Computed values

Crystal & Space group & Case & Functional & Result \\
\hline
cubic trinickel silicide & Pm$\bar{3}$m, #221 & Li at the Ni position & DFT-r2SCAN & Li Bader charge 0.82 e; Li magnetic moment 0 Bohr magnetons; relaxation volume 0.3 Å³; closest Li-Ni contact 2.42 Å; closest Li-Si contact 2.51 Å \\
AuAl2 & Fm-3m & Li on Al's site & DFT-r2SCAN & Li Bader charge 0.86 e; Li magnetic moment 0 Bohr magnetons; relaxation volume 1.1 Å³; closest Li-Au contact 2.65 Å; closest Li-Al contact 2.99 Å \\
tetragonal Ta$_4$N$_5$ & I4/m, #87 & Li at the Ta position & DFT-r2SCAN & Li Bader charge 0.89 e; Li magnetic moment 0 Bohr magnetons; relaxation volume -2.1 Å³; closest Li-N contact 2.07 Å \\